First-principles data

## the gas-phase ion-pair formation e⁻ + NiPr → (CH3)2CN⁺ (rearranged) + H⁻ + e⁻, parent molecule: isopropylnitrene
ωB97M-V//ωB97X-D3(BJ) results
remark: not checked against measurements
thermochemical threshold energy at 0 K: 6.59 eV

## gas-phase ion-pair formation e⁻ + Al(NMe3) → Al⁻ + NMe3⁺ + e⁻
B2GP-PLYP-D3(BJ)//ωB97X-D3(BJ) results
remark: not checked against measurements
thermochemical threshold energy at 0 K: 8.05 eV

## gas-phase ion-pair formation e⁻ + hfac → CF3C(O)CHCO⁻ + CF3⁺ + e⁻, parent molecule: the neutral radical of the hexafluoroacetylacetonato ligand
r2SCAN-D4//ωB97X-D3(BJ) results
remark: not checked against measurements
thermochemical threshold energy at 0 K: 8.62 eV

## gas-phase ion-pair production with cation rearrangement (e⁻ + GeCl₃(OCH₂CF₃) → GeCl₂(OCH₂CF₃)⁺ + Cl⁻ + e⁻)
PBE0-D3(BJ)//ωB97X-D3(BJ) results
remark: not checked against measurements
thermochemical threshold energy at 0 K: 8.25 eV

## gas-phase dissociative ionization e⁻ + ZnEt2(PMe3) → ZnEt2⁺ + PMe3 + 2 e⁻
B2GP-PLYP-D3(BJ)//ωB97X-D3(BJ) results
remark: not checked against measurements
thermochemical threshold energy at 0 K: 8.47 eV

## dissociative electron attachment to gas-phase LaF₃ yielding F⁻ and LaF₂
B2GP-PLYP-D3(BJ)//ωB97X-D3(BJ) results
remark: not checked against measurements
thermochemical threshold energy at 0 K: 3.26 eV

## HfI(g) + e⁻ → Hf(g) + I⁻(g)
PBE0-D3(BJ)//ωB97X-D3(BJ) results
remark: not checked against measurements; an atom's spin-orbit lowering may be too small
thermochemical threshold energy at 0 K: 0.49 eV

## dissociative ionization of gaseous Cd(OH)₂ by electron impact to give Cd(OH) + OH⁺ + 2 e⁻
B2GP-PLYP-D3(BJ)//ωB97X-D3(BJ) results
remark: not checked against measurements
thermochemical threshold energy at 0 K: 16.39 eV

## gas-phase EI fragmentation Si(NH₂) + e⁻ → [NH₂]⁺ + Si + 2e⁻
ωB97M-V//ωB97X-D3(BJ) results
remark: not checked against measurements
thermochemical threshold energy at 0 K: 15.54 eV

## the gas-phase dissociative electron attachment e⁻ + InMe(NEt2) → In(NEt2)⁻ + CH3
PBE0-D3(BJ)//ωB97X-D3(BJ) results
remark: not checked against measurements
thermochemical threshold energy at 0 K: 0.60 eV

## gas-phase dissociative ionization e⁻ + CoCp(CO)2 → CoCp(CO) + CO⁺ + 2 e⁻
PBE0-D3(BJ)//ωB97X-D3(BJ) results
remark: not checked against measurements; the double hybrid and the other functionals disagree
thermochemical threshold energy at 0 K: 15.33 eV

## gas-phase EI fragmentation Pd(PF₃) + e⁻ → [PF₃]⁺ + Pd + 2e⁻
B2GP-PLYP-D3(BJ)//ωB97X-D3(BJ) results
remark: not checked against measurements
thermochemical threshold energy at 0 K: 13.36 eV

## gas-phase ion-pair formation e⁻ + Hf(NMe2)3(OEt) → Hf(NMe2)3⁺ + OEt⁻ + e⁻
PBE0-D3(BJ)//ωB97X-D3(BJ) results
remark: not checked against measurements
thermochemical threshold energy at 0 K: 8.82 eV

## gas-phase dissociative ionization e⁻ + SnH2(PMe3) → SnH2 + PMe3⁺ + 2 e⁻
ωB97M-V//ωB97X-D3(BJ) results
remark: not checked against measurements
thermochemical threshold energy at 0 K: 8.91 eV

## gas-phase dissociative ionization e⁻ + Si2Me6 → SiMe2(SiMe3)⁺ + CH3 + 2 e⁻
CCSD(T)//ωB97X-D3(BJ) results
remark: not checked against measurements
thermochemical threshold energy at 0 K: 9.88 eV

## dissociative electron attachment to gas-phase Si(O)H₂ yielding H⁻ and Si(O)H
PBE0-D3(BJ)//ωB97X-D3(BJ) results
remark: not checked against measurements
thermochemical threshold energy at 0 K: 2.75 eV

## gas-phase electron-impact dissociative ionization e + HfF₂Cl₂ → HfF₂Cl⁺ + Cl + 2e
ωB97M-V//ωB97X-D3(BJ) results
remark: not checked against measurements
thermochemical threshold energy at 0 K: 13.22 eV

## gas-phase dissociative ionization e⁻ + Hdmae → dmae + H⁺ + 2 e⁻, parent molecule: 2-dimethylaminoethanol, dmae: 2-dimethylaminoethoxyl radical
B2GP-PLYP-D3(BJ)//ωB97X-D3(BJ) results
remark: this method's mean absolute error is over its lab check's limit
thermochemical threshold energy at 0 K: 18.00 eV

## gas-phase electron-impact dissociative ionization e + BH₃(PH₃) → BH₂(PH₃)⁺ + H + 2e
ωB97M-V//ωB97X-D3(BJ) results
remark: not checked against measurements
thermochemical threshold energy at 0 K: 10.57 eV

## gas-phase dissociative electron attachment e⁻ + SiH2(vinyl) → SiH(vinyl)⁻ + H
CCSD(T)//ωB97X-D3(BJ) results
remark: not checked against measurements
thermochemical threshold energy at 0 K: 1.83 eV

## gas-phase dissociative ionization e⁻ + SiMe2(iBu) → SiMe2⁺ + iBu + 2 e⁻
PBE0-D3(BJ)//ωB97X-D3(BJ) results
remark: not checked against measurements
thermochemical threshold energy at 0 K: 10.26 eV

## gas-phase dissociative ionization e⁻ + ZrCp2Me → ZrCp2 + CH3⁺ + 2 e⁻
B2GP-PLYP-D3(BJ)//ωB97X-D3(BJ) results
remark: not checked against measurements
thermochemical threshold energy at 0 K: 12.71 eV

## gas-phase dissociative ionization e⁻ + SiH2(OtBu) → SiH(OtBu)⁺ + H + 2 e⁻
ωB97M-V//ωB97X-D3(BJ) results
remark: not checked against measurements
thermochemical threshold energy at 0 K: 10.24 eV

## gas-phase electron-impact dissociative ionization e + YOCl → YO⁺ + Cl + 2e
ωB97M-V//ωB97X-D3(BJ) results
remark: not checked against measurements
thermochemical threshold energy at 0 K: 10.78 eV

## gas-phase dissociative electron attachment e⁻ + ScCl3(NCMe) → ScCl3⁻ + MeCN, NCMe: acetonitrile
ωB97M-V//ωB97X-D3(BJ) results
remark: not checked against measurements
thermochemical threshold energy at 0 K: -0.55 eV

## gas-phase dissociative ionization e⁻ + ZnCl(iPr-amd) → ZnCl⁺ + iPr-amd + 2 e⁻, iPr-amd: N,N'-diisopropylacetamidinato
ωB97M-V//ωB97X-D3(BJ) results
remark: not checked against measurements
thermochemical threshold energy at 0 K: 12.68 eV

## the gas-phase ion-pair formation e⁻ + SOBr2 → SBr2⁺ + O⁻ + e⁻
CCSD(T)//ωB97X-D3(BJ) results
remark: not checked against measurements
thermochemical threshold energy at 0 K: 11.95 eV

## the gas-phase dissociative electron attachment e⁻ + C2F5COF → C2F5⁻ + FCO, parent molecule: pentafluoropropionyl fluoride
B2GP-PLYP-D3(BJ)//ωB97X-D3(BJ) results
remark: not checked against measurements
thermochemical threshold energy at 0 K: 1.78 eV

## the gas-phase dissociative ionization e⁻ + GeH2Et2 → GeHEt2⁺ + H + 2 e⁻
r2SCAN-D4//ωB97X-D3(BJ) results
remark: not checked against measurements
thermochemical threshold energy at 0 K: 10.12 eV

## gas-phase dissociative ionization e⁻ + MoCl5(NHMe2) → MoCl5 + HNMe2⁺ + 2 e⁻
r2SCAN-D4//ωB97X-D3(BJ) results
remark: not checked against measurements
thermochemical threshold energy at 0 K: 9.07 eV

## gas-phase dissociative ionization e⁻ + SiEt(OMe) → Si(OMe) + C2H5⁺ + 2 e⁻
CCSD(T)//ωB97X-D3(BJ) results
remark: not checked against measurements
thermochemical threshold energy at 0 K: 11.05 eV

## gas-phase ion-pair formation e⁻ + GeMe2(OMe) → GeMe(OMe)⁺ + CH3⁻ + e⁻
CCSD(T)//ωB97X-D3(BJ) results
remark: not checked against measurements
thermochemical threshold energy at 0 K: 9.78 eV